Computed values

With r²SCAN, we obtain for hexagonal calcium gold indium arsenide (Ca3Au3InAs2) in P-62m a calculated VBM–CBM gap of 0.00 eV. Calculations on tetragonal Sc3IF8 in I4mm with HSE06 yield a calculated VBM–CBM gap of 2.78 eV. With HSE06, we obtain for HeCs2PdI6 in Fm-3m a calculated VBM–CBM gap of 1.07 eV. Calculations on monoclinic rubidium yttrium beryllium fluoride (RbYBeF6) in P21/m with TASK yield a calculated VBM–CBM gap of 10.18 eV. With r²SCAN, we obtain for Ag4TeSeS6 in Cm a calculated VBM–CBM gap of 0.86 eV. Calculations on monoclinic Ga3Te4Cl in P21/m with HSE06 yield a calculated VBM–CBM gap of 0.67 eV. With DD-r2SCANH with spin-orbit coupling, we obtain for pyrostilpnite Ag3SbS3 a calculated VBM–CBM gap of 2.41 eV. When Ag3SbS3 (pyrargyrite, R3c) is measured, the band gap is 1.8 eV. Calculations on Bi2HgSe2Br4 in P21/c with PBEsol yield a calculated VBM–CBM gap of 1.70 eV. Calculations on rhombohedral rubidium gold phosphide (Rb3Au3P2) in R-3m with an optimally tuned hybrid with spin-orbit coupling yield a calculated VBM–CBM gap of 1.92 eV. Calculations on trigonal Cs2TeO3 in P-3 with G0W0 with spin-orbit coupling yield a calculated VBM–CBM gap of 5.99 eV. With r²SCAN, we obtain for trigonal AlSnSbO6 in P312 a calculated VBM–CBM gap of 2.47 eV. Calculations on HoAuPb in F-43m with r²SCAN (remark: 4f levels left out) yield a calculated VBM–CBM gap of 0.00 eV. Calculations on orthorhombic Cs-K-Na compound CsKNa in Imma with r2SCAN+rVV10 yield a calculated VBM–CBM gap of 0.00 eV. Calculations on orthorhombic cesium mercury sulfide (Cs2HgS2) in Ibam with HSE06 yield a calculated VBM–CBM gap of 2.79 eV. With r2SCAN+rVV10, we obtain for monoclinic beryllium tin fluoride (Be2SnF6) in C2 a calculated VBM–CBM gap of 4.85 eV. With HSE06, we obtain for SrHI in P4/nmm a calculated VBM–CBM gap of 4.32 eV. With r2SCAN+rVV10, we obtain for Sn2ClF3 in P213 a calculated VBM–CBM gap of 3.93 eV. With r²SCAN, we obtain for tetragonal Al3Ge5Si2As2 in P-4m2 a calculated VBM–CBM gap of 0.00 eV. With r2SCAN+rVV10, we obtain for tetragonal thorium arsenide (ThAs2) in P4/nmm a calculated VBM–CBM gap of 0.00 eV. With HSE06, we obtain for cubic potassium sodium arsenide (KNa2As) in Fm-3m a calculated VBM–CBM gap of 1.25 eV. Calculations on corundum-type Rh2O3 with GW (G0W0 from r2SCAN) yield a calculated VBM–CBM gap of 1.61 eV. As measured, it has a band gap of 1.4 eV (I). Calculations on tetragonal cesium palladium hydride (Cs2PdH4) in I4/mmm with r²SCAN yield a calculated VBM–CBM gap of 2.79 eV. With HSE06, we obtain for PbHgI4 in Cm a calculated VBM–CBM gap of 1.92 eV. Calculations on monoclinic RbSbS2 in C2/c with r²SCAN yield a calculated VBM–CBM gap of 2.00 eV.